Calculated properties

compound & space group & method & volume [Å³ per atom] \\
\hline
Bi4AsPSe3S & #8 & HISS & 27 \\
In2Ga5As4Sb3 & #160 & DFT-LDA & 26 \\